First-principles data

crystal; space group; system; functional; remark; result
tungsten; Im3̄m, #229; free-standing 1.04 nm diameter [110] nanowire, 24 atoms per unit cell; PBEsol on rescaled r2SCAN geometries; -; "largest local magnetic moment on any atom 0.06 μ_B; minimum local magnetic moment (negative if antiparallel to the largest) -0.01 μ_B; sum of local magnetic moments per 24-atom cell 0.20 μ_B"
gas-phase ion-pair dissociation e⁻ + SiF₂I₂ → SiFI₂⁺ + F⁻ + e⁻; -; -; r2SCAN-D4//ωB97X-D3(BJ); not checked against measurements; thermodynamic threshold (T = 0 K) 10.66 eV
corundum (alumina); -; Sb_Al, charge -1, spin 1/2, about C3 symmetry, nucleus: O with 3 Al at 1.80 to 1.90 Å, 2.61 Å from the atom with the most spin, mean of 3 alike; r2SCAN on HSE06 geometries; in a test radical the isotropic part was over 25% off the all-electron value; "isotropic ¹⁷O HFCC -51.1 MHz; oxygen-17 anisotropic hyperfine constant b, defined by A∥ = a + 2b -7.56 MHz"
hydroxylated m-ZrO₂(1̄11) at a bridging OH coverage of 4.5 nm⁻²; -; "surface O atom (bonded to 2 H and Zr; donating an H bond to O; 0.9 Å above the adsorbate-free surface's top heavy atom) beside reacted acetic acid (split into C2H3O2 (on Zr) and H (on O)), adsorbate coverage of 0.75 per nm²"; PBEsol ΔSCF on r2SCAN+rVV10 geometries; "its lab check passed, but had no case like this; other products may be lower"; "oxygen 1s ionisation energy referred to the adsorbate-free surface's vacuum level after calibration against a single measured line 537.90 eV; O 1s CLS relative to the substrate component 3.07 eV"
amorphous SiO₂ film surface with an areal OH density of 4.1/nm²; -; "reaction W(CO)6 → W(CO)5* + CO at a full inhibitor layer of (dimethylamino)trimethylsilane (bound by SiMe3(NMe2) + H* → SiC3H9* + C2H7N; 2.8 per nm²), less one molecule per cell,, 1.45 nm² supercell"; HSE06-D3(BJ)//r2SCAN+rVV10; "not checked against measurements; one patch of a glass that a learned potential made; the slab has a lower form"; "TS energy relative to separated reactants 1.00 eV; activation energy from the adsorbed state 1.71 eV; ΔETS, inhibited minus uninhibited surface, each at its best site 0.55 eV; energy of the adsorbed products relative to the separated reactants 0.63 eV; ΔEr for non-interacting reactants going to non-interacting products 0.80 eV"
Ag adatom on free-standing 1L 1H-TaS₂ with one V_Ta point defect; -; -; RPBE on rev-vdW-DF2 geometries; "not checked against measurements; a trap on the path costs more to leave; leaving the opening costs more"; energy barrier for passing through the monolayer from the landing site 0.22 eV
hafnium oxide; -; recoiling O atom, monoclinic baddeleyite lattice (a < b < c, β = 99°), single 20.6 eV recoil of an atom with 4-fold Hf coordination, simulation box of 192 atoms at 0 K, initial velocity roughly 3° from [001] and 50° from the vector to a bonded neighbor, along a line passing 0.2 Å from the O atom 2.6 Å in front; r²SCAN; not checked against measurements; total formation energy of the relaxed residual defects 5.34 eV
second transition state in the aqueous cleavage of the Si-O bond of Si(CH3)(OH)2-OSiH3 (a cluster model of a low-k organosilicate) by water (helped by ethylenediamine); -; "3 further explicit waters, etchant at 1 mol/L, associative path; at this point: Si-O breaks"; B3LYP-D4/C-PCM; -; "length of the Si–O bond to the leaving group 2.253 Å; magnitude of the imaginary vibrational frequency 163 cm⁻¹"
gaseous PdCl(PMe3); -; name: chloro(trimethylphosphine)palladium; ωB97M-V//ωB97X-D3(BJ); not checked against measurements; adiabatic IP 7.24 eV
aqueous conversion of [Sc(C3H2O4)(H2O)4]⁺ (octahedral, singlet, ligand bound by 2 carboxyl O) to [Sc(C3H2O4)(H2O)6]⁺ (square antiprismatic, singlet, ligand bound by 2 carboxyl O); -; "balanced by liquid water; ligand, in any protonation state: malonate"; LC-ωPBE-D3(BJ)/SMD//B3LYP-D4 with no outer waters; not checked against measurements; ΔG⦵ at 25 °C 38.1 kJ/mol
C54 TiSi2; Fddd; Nb on Ti's site next to a vacancy of Ti, in the lowest form on its migration path; r²SCAN; "a rival form or path lies close; not checked against measurements"; "algebraically smallest eigenvalue of Pij, the elastic dipole tensor (positive if the crystal expands) -3.6 eV; P2, elastic dipole tensor eigenvalue with P1 ≤ P2 ≤ P3 (positive for expansion) -0.6 eV; highest principal component of the elastic dipole tensor, P_max (positive for expansion of the host) -0.3 eV"
single gas-phase pair of neutral Ar and Ru atoms; -; lowest-energy electronic solution found, head-on encounter, energy as ECM; scalar-relativistic MP2; not checked against measurements; "classical turning point at 3 eV 1.865 Å; classical turning point at 10 eV 1.576 Å; classical turning point at 30 eV 1.307 Å; classical turning point at 100 eV 1.028 Å; classical turning point at 300 eV 0.801 Å; classical turning point at 1000 eV 0.563 Å"
otherwise H-covered Ge(001)-2×1; -; "reaction B2H6(g) → BH3* + BH3(g) (dissociative adsorption; one BH3 stays on the Ge atom) at the two atoms of one dimer (bare Ge and bare Si), 2.56 nm² cell"; HSE06-D3(BJ)//r2SCAN+rVV10; not checked against measurements; "adsorption energy before reaction, E(adsorbed) − E(separated) -0.36 eV; energy change on going from the separated reactants to the separated products 0.28 eV"
gas-phase dissociative electron attachment e⁻ + BH2Ph → BHPh + H⁻; -; -; B2GP-PLYP-D3(BJ)//ωB97X-D3(BJ); not checked against measurements; thermodynamic threshold (T = 0 K) 3.93 eV
[Cu(NH₃)₂(H₂O)₄]²⁺ = [Cu(NH₃)₂(OH)(H₂O)₂]⁺ + H₂O + H⁺ (aqueous); -; -; PBE0-D3(BJ)/SMD//B3LYP-D4 with 12 explicit outer waters; "the same calculation in ωB97M-V/SMD missed its lab check; the method's mean absolute error on like measurements is 2.2 log units"; pK_a at 25 °C 5.0
S replacing Al at the Σ11(113)[11̄0] symmetric tilt GB of L1_2-Al₃Sc; -; 1 solute atom per 1.11 nm²; r²SCAN; not checked against measurements; "Rice-Wang change in work of separation per solute atom, solute left in its as-cleaved position (negative if embrittling) -1.15 eV; segregation-induced change in ideal work of fracture per unit area, solute staying at its as-cleaved site -0.17 J m-2; free surface segregation energy E_seg (bulk Al₃Sc substitutional reference, solute not moved from its as-cleaved site, exothermic negative) -2.16 eV"
reaction in water in which the HO₂⁻ anion oxidizes the Ge–H bond of Ge(OH)₃-H; -; 3 additional explicit water molecules, 1 M etchant, stepwise oxidation; r2SCAN-D4/SMD//B3LYP-D4; "this method missed its lab check; the change with temperature is unreliable; ωB97M-V's barriers for Ge and SiGe are far above those from measured etch rates"; log10 of the per-bond transition state theory rate in s⁻¹ at 80 °C in 1 M etchant 5.0
amorphous In-Ga-Zn-O (In:Ga:Zn = 1:3:2); -; "Zn atom (bonded to 4 O; 3.39 Å from the defect) at an O vacancy holding one H (charge -1; as H on metal; the missing O was bonded to 2 In and 1 Ga; nearest metals In at 1.4 Å, In at 1.8 Å, Ga at 2.3 Å, Zn at 3.4 Å and Zn at 3.4 Å)"; HSE06 on r2SCAN geometries; "such values missed their lab check; a learned potential made the glass; metals trap two of the electrons, and in HSE06 such forms are almost never as stable as charge +1"; ⁶⁷Zn quadrupole coupling constant (C_Q) 32.4 MHz
wurtzite ZnO with Se on 2.08% of the anion sites; -; stress-free, Zn48O47Se cell; LDA; not checked against measurements; stiffened longitudinal acoustic velocity along c 6.50 km s⁻¹
amorphous In-Ga-Zn-O (In:Ga:Zn = 2:2:1); -; "O atom (bonded to 2 In, 1 Ga and 1 Zn; 3.84 Å from the defect) at interstitial H (charge +1; as a hydroxyl; nearest metals Ga at 2.3 Å, Ga at 2.5 Å, Zn at 2.6 Å, In at 2.7 Å and Zn at 3.2 Å)"; LAK on r2SCAN geometries; "such values missed their lab check; a learned potential made the glass"; ¹⁷O quadrupolar coupling constant C_Q -2.60 MHz
clean Ru(0001) surface; -; reaction AlEt3 → AlEt2* + Et* (AlEt3 = triethylaluminium), supercell area 1.01 nm², p_gas = 10 Pa; transition-state theory on r2SCAN+rVV10; "this method missed its lab check on sticking probabilities; an upper limit; no saddle was found; other bonds change too"; "log₁₀ of the net reaction rate per surface site (s⁻¹) at 150 °C, side reactions ignored 4.4; log₁₀ of the net reaction rate per surface site (s⁻¹) at 250 °C, side reactions ignored 4.3; log₁₀ of the net reaction rate per surface site (s⁻¹) at 350 °C, side reactions ignored 4.3; log₁₀ of the net reaction rate per surface site (s⁻¹) at 450 °C, side reactions ignored 4.3"
rearranged OH-terminated amorphous InGaZnO₄ with 5.2 OH/nm² replaced by F; -; 1.16 nm² surface cell; r2SCAN+rVV10; "from a provisional projection; one patch of a glass that a learned potential made"; "avg. ICOHP (In–O back bonds, intact), before modification, surface In binding 3 added F -3.19 eV; mean ICOHP of the intact In–O back bonds after modification, for surface In bonded to 3 added F -3.27 eV"
Zr3Si; P42/n; -; rev-vdW-DF2; -; "phonon cutoff frequency ν_max, excluding LO–TO splitting 336 cm⁻¹; ZPE 0.034 eV atom⁻¹; S_vib at 298 K per mole of formula units 127.8 J/(mol K)"
a Ga dangling bond (backed by two As and one O) near the interface of Al2O3 on Ga-terminated GaAs(001); -; 0.7 Å into the GaAs from interface 1, the upper cation-terminated (001) face of GaAs against Al2O3; r²SCAN; "one site in one model; the same calculation in HSE06 failed its lab check on Si and SiC"; thermodynamic charge transition level ε(+1/-1) referenced to the GaAs valence band maximum 0.85 eV
gas-phase reaction HfCl3(NHiPr) → HfCl3 + NHiPr; -; -; a collision-limit estimate on ωB97M(2)//PBE0-D3(BJ); not checked against measurements; "common logarithm of an upper bound on the high-pressure-limit rate constant in s⁻¹ at 200 °C -28.5; common logarithm of an upper bound on the high-pressure-limit rate constant in s⁻¹ at 300 °C -20.1; common logarithm of an upper bound on the high-pressure-limit rate constant in s⁻¹ at 400 °C -14.2"
polar Pca2₁ phase of ZrO₂ with 3.12 cat.% Mg and compensating vacancies on 1.56% of O sites; -; (111) thin film, in-plane biaxial strain +1%, one Zr₃₁MgO₆₃ quasirandom supercell, homogeneous ferroelectric switching along the Pbcm path in which O²⁻ penetrates the cation planes; r²SCAN; not checked against measurements; "transition-state energy for polarization switching, relative to the initial polar state 143.8 meV per formula unit; energy of the switched state relative to the initial state, with the dopant sites unchanged -0.8 meV per formula unit; Ps = ΔP/2 along the c axis 68.9 μC cm⁻²"
gaseous TaMe5; -; name: pentamethyltantalum; ωB97M-V//ωB97X-D3(BJ); not checked against measurements; "IE_v 8.96 eV; AIE (cation rearranges) 7.64 eV; EA_vert 0.20 eV; adiabatic electron affinity EA_ad 0.51 eV; negative-ion vertical detachment energy 0.86 eV"
clean (100) surface of TiN; -; tetrakis(dimethylamido)molybdenum adsorbed, 1.16 nm² supercell; transition-state theory on rev-vdW-DF2//r2SCAN+rVV10; "not checked against measurements; crowded by its periodic images"; "Ea(molecular desorption, 250 °C) in the Arrhenius rate law 2.40 eV; log10 of the first-order rate constant for molecular desorption in s⁻¹ at 150 °C -6.3; log10 of the first-order rate constant for molecular desorption in s⁻¹ at 250 °C -0.8; log10 of the first-order rate constant for molecular desorption in s⁻¹ at 350 °C 2.9; log10 of the first-order rate constant for molecular desorption in s⁻¹ at 450 °C 5.6"
amorphous Ga-Zn-O with Ga:Zn = 5:1; -; "O atom (neighbours Ga at 1.81 Å (which has 4 O), Ga at 1.86 Å (5 O), Ga at 2.29 Å (4 O); 2.44 Å from the defect) at interstitial H (charge -1; as H on metal; nearest metals Zn at 1.7 Å, Ga at 1.7 Å, Zn at 3.1 Å, Ga at 3.2 Å and Zn at 3.2 Å)"; HSE06 ΔSCF on r2SCAN geometries; "not checked against measurements; a learned potential made the glass; usually not the lowest form at this charge; includes a lasting rearrangement of the glass; without the cell's charged background, about 0.2 eV higher per unit of positive charge"; oxygen 1s core-level binding energy minus its mean value in the film without defects -0.56 eV
In-doped wurtzite Al₀.₆₇Sc₀.₃₃N with In on 4.17% of cation sites; -; zero pressure, one Al₃₀Sc₁₆In₂N₄₈ SQS; r²SCAN; -; stiffened longitudinal acoustic velocity along c 8.51 km s⁻¹
reaction CHClBrI(g) + e⁻ → CHClBr⁺(g) + I(g) + 2e⁻; -; -; ωB97M-V//ωB97X-D3(BJ); -; thermodynamic threshold (T = 0 K) 9.95 eV
one zirconium atom on an unsupported 1T-phase SnS₂ monolayer with one sulfur vacancy on the upper side; -; -; rev-vdW-DF2 on r2SCAN+rVV10 geometries; "not checked against measurements; may not be converged; the highest hop lies on one face, not in the crossing; a lower state that displaces an atom of the sheet isn't counted"; permeation barrier across the sheet, referenced to the lowest-energy site 2.91 eV